Simulation summary

tetragonal (P42/nmc) Hf0.5Zr0.5O2 with Ga on 6.25% of the cation sites and compensating vacancies on 1.56% of the O sites, clamped to the polar phase's (111) plane at +2% biaxial strain, in its own lowest orientation, one quasi-random Hf15Zr15Ga2O63 cell by HSE06 on r2SCAN+rVV10 geometries (remark: not checked against measurements; the tetragonal cell is distorted, and is tetragonal only on average) → theoretical band gap (counting any defect levels) 5.66 eV
gas-phase reaction Ti(NH2)3(NMe2) → Ti(NH2)2(NMe2) + NH2 by a collision-limit estimate on r2SCAN-D4//PBE0-D3(BJ) (remark: not checked against measurements) → log10 of an upper bound on the high-pressure rate constant in s⁻¹ (200 °C) -21.5, log10 of an upper bound on the high-pressure rate constant in s⁻¹ (300 °C) -14.6, log10 of an upper bound on the high-pressure rate constant in s⁻¹ (400 °C) -9.7